trigonal InGa2As2Sb (P3m1, trigonal) by PBE+D3 -> average volume per atom 27.5 Å³ per atom
tetragonal MoAs (I41md, tetragonal), ε_biax = -1% in the (001) plane by GGA-PBEsol -> average volume per atom 15.8 Å³ per atom
trigonal ScGeBi3Te7 (P3m1, trigonal) by rev-vdW-DF2 -> average volume per atom 32.4 Å³ per atom
monoclinic ordered Sn0.25Ge1.75C (Cm, monoclinic) by GFN1-xTB (tight binding) -> average volume per atom 16.6 Å³ per atom